First-principles data

Formula & Space group & Case & Theory & Remark & Result \\
\hline
α-Al$_{2}$O$_{3}$ & - & Ca–Hf defect pair (Ca$_{\mathrm{Al}}$–Hf$_{\mathrm{Al}}$), charge +2, spin 1, about C1 symmetry, nucleus: O with 3 Al at 1.86 to 1.93 Å and 1 Ca at 2.14 Å, 2.14 Å from the atom with the most spin & PBEsol on HSE06 geometries & - & isotropic ¹⁷O hyperfine coupling a -22.1 MHz; axial ¹⁷O hyperfine coupling b (A∥ = a + 2b) -27.9 MHz; quadrupole coupling eQVzz/h of ¹⁷O -4.55 MHz; net spin on the atom (in its Voronoi cell) 0.345 electrons \\
monoclinic HfO$_{2}$ & - & substitutional Se impurity at the O site, charge +3, spin 1/2, on the O site with 3 Hf at a mean 2.08 Å, about C1 symmetry, nucleus: O with 3 Hf at 2.07 to 2.16 Å, 2.53 Å from the atom with the most spin & PBEsol on HSE06 geometries & this charge is never the stable one & isotropic ¹⁷O hyperfine coupling a -26.7 MHz; axial ¹⁷O hyperfine coupling b (A∥ = a + 2b) -17.5 MHz; quadrupole coupling eQVzz/h of ¹⁷O 1.54 MHz; net spin on the atom (in its Voronoi cell) 0.116 electrons \\
tetragonal GeO$_{2}$ & - & substitutional Zn impurity at the Ge site, charge -1, spin 1/2, about D2h symmetry, nucleus: O with 2 Ge at 1.80 Å and 1 Zn at 2.02 Å, 2.02 Å from the atom with the most spin, mean of 2 alike & DD-PBE0 on HSE06 geometries & - & isotropic ¹⁷O hyperfine coupling a 7.19 MHz; axial ¹⁷O hyperfine coupling b (A∥ = a + 2b) 0.14 MHz; quadrupole coupling eQVzz/h of ¹⁷O 7.00 MHz; net spin on the atom (in its Voronoi cell) -0.004 electrons \\
monoclinic ZrO$_{2}$ & P2$_{1}$/c, #14 & F–Si defect pair (F$_{\mathrm{O}}$–Si$_{\mathrm{Zr}}$), charge 0, spin 1/2, on the O site with 4 Zr at a mean 2.21 Å, about C1 symmetry, nucleus: O with 3 Zr at 2.08 to 2.18 Å, 2.67 Å from the atom with the most spin & PBEsol on HSE06 geometries & this charge is never the stable one & isotropic ¹⁷O hyperfine coupling a -23.2 MHz; axial ¹⁷O hyperfine coupling b (A∥ = a + 2b) -3.12 MHz; quadrupole coupling eQVzz/h of ¹⁷O 0.75 MHz; net spin on the atom (in its Voronoi cell) 0.038 electrons \\
rock-salt MgO & - & N–N defect pair (N$_{\mathrm{O}}$–N$_{\mathrm{O}}$), charge +2, spin 1, about D2h symmetry, nucleus: O with 6 Mg at 1.91 to 2.17 Å, 3.17 Å from the atom with the most spin, mean of 4 alike & r2SCAN on HSE06 geometries & in a test radical the isotropic part was over 25% off the all-electron value & isotropic ¹⁷O hyperfine coupling a -1.51 MHz; axial ¹⁷O hyperfine coupling b (A∥ = a + 2b) -0.94 MHz \\
monoclinic Ga$_{2}$O$_{3}$ & - & Fe–H defect pair (Fe$_{\mathrm{Ga}}$–H$_{\mathrm{i}}$), charge 0, spin 2, on the Ga site with 6 O at a mean 2.00 Å, about C1 symmetry, nucleus: O with 2 Ga at 1.80 to 1.89 Å and 1 Fe at 2.06 Å, 2.06 Å from the atom with the most spin & HSE & - & isotropic ¹⁷O hyperfine coupling a -11.3 MHz; axial ¹⁷O hyperfine coupling b (A∥ = a + 2b) -1.75 MHz; quadrupole coupling eQVzz/h of ¹⁷O -4.44 MHz; field-gradient asymmetry η 0.81; net spin on the atom (in its Voronoi cell) 0.046 electrons; net s spin on the atom (in its PAW sphere) 0.005 electrons \\
HfZrO$_{4}$ & Pc, #7 & La–Ta defect pair (La$_{\mathrm{Hf}}$–Ta$_{\mathrm{Hf}}$), polar orthorhombic phase, Hf and Zr in alternate (001) planes, charge -1, spin 1/2, about C1 symmetry, nucleus: O with 1 Ta at 1.97 Å, 1 Zr at 2.08 Å and 1 La at 2.40 Å, 1.97 Å from the atom with the most spin & r2SCAN on HSE06 geometries & in a test radical the isotropic part was over 25% off the all-electron value & isotropic ¹⁷O hyperfine coupling a -0.43 MHz; axial ¹⁷O hyperfine coupling b (A∥ = a + 2b) -4.20 MHz \\
rutile SnO$_{2}$ & P4$_{2}$/mnm, #136 & substitutional Mo impurity at the Sn site, charge 0, spin 1, about C2h symmetry, nucleus: O with 2 Sn at 2.05 to 2.06 Å and 1 Mo at 2.06 Å, 2.06 Å from the atom with the most spin, mean of 2 alike & HSE & - & isotropic ¹⁷O hyperfine coupling a 1.15 MHz; axial ¹⁷O hyperfine coupling b (A∥ = a + 2b) -2.47 MHz; quadrupole coupling eQVzz/h of ¹⁷O 5.68 MHz; field-gradient asymmetry η 0.40; net spin on the atom (in its Voronoi cell) 0.065 electrons; net p spin on the atom (in its PAW sphere) 0.018 electrons \\
bixbyite In2O3 & Ia-3 & Tc on In's site, charge +1, spin 3/2, on the In site with 6 O at a mean 2.18 Å, about S6 symmetry, nucleus: O with 4 In at 2.15 to 2.20 Å, 4.51 Å from the atom with the most spin, mean of 6 alike & r2SCAN on HSE06 geometries & in a test radical the isotropic part was over 25% off the all-electron value & isotropic ¹⁷O hyperfine coupling a -0.43 MHz; axial ¹⁷O hyperfine coupling b (A∥ = a + 2b) -0.13 MHz \\
tetragonal SrTiO3 & I4/mcm & Cr on Ti's site, charge 0, spin 1, about C1 symmetry, nucleus: O with 1 Ti at 1.92 Å, 1 Cr at 1.96 Å and 2 Sr at 2.68 to 2.69 Å, 1.96 Å from the atom with the most spin & r2SCAN on HSE06 geometries & some of the distortion may be the host's own; in a test radical the isotropic part was over 25% off the all-electron value & isotropic ¹⁷O hyperfine coupling a -1.03 MHz; axial ¹⁷O hyperfine coupling b (A∥ = a + 2b) 1.42 MHz \\
ZrSiO4 & I41/amd & La on Zr's site, charge 0, spin 1/2, about C1 symmetry, nucleus: O with 1 Si at 1.64 Å and 2 Zr at 2.14 to 2.28 Å, 2.72 Å from the atom with the most spin & DD-PBE0 on HSE06 geometries & the defect's images may have set the spin's place & isotropic ¹⁷O hyperfine coupling a -5.11 MHz; axial ¹⁷O hyperfine coupling b (A∥ = a + 2b) -2.16 MHz; quadrupole coupling eQVzz/h of ¹⁷O 3.19 MHz; net spin on the atom (in its Voronoi cell) 0.011 electrons \\
hexagonal La$_{2}$O$_{3}$ & - & F–Si defect pair (F$_{\mathrm{O}}$–Si$_{\mathrm{La}}$), charge +1, spin 1/2, on the O site with 6 La at a mean 2.73 Å, about C1 symmetry, nucleus: O with 4 La at 2.32 to 2.43 Å, 4.57 Å from the atom with the most spin & PBEsol on HSE06 geometries & this charge is never the stable one; the cell is far too small for this state & isotropic ¹⁷O hyperfine coupling a -0.31 MHz; axial ¹⁷O hyperfine coupling b (A∥ = a + 2b) -3.27 MHz; quadrupole coupling eQVzz/h of ¹⁷O 0.83 MHz; net spin on the atom (in its Voronoi cell) 0.068 electrons \\
anatase TiO$_{2}$ & - & N–Y defect pair (N$_{\mathrm{O}}$–Y$_{\mathrm{Ti}}$), charge -1, spin 1/2, about C2v symmetry, nucleus: O with 3 Ti at 1.84 to 2.01 Å, 3.91 Å from the atom with the most spin, mean of 2 alike & DD-PBE0 on HSE06 geometries & this charge is never the stable one & isotropic ¹⁷O hyperfine coupling a 2.09 MHz; axial ¹⁷O hyperfine coupling b (A∥ = a + 2b) 0.16 MHz; quadrupole coupling eQVzz/h of ¹⁷O -0.61 MHz; net spin on the atom (in its Voronoi cell) -0.001 electrons \\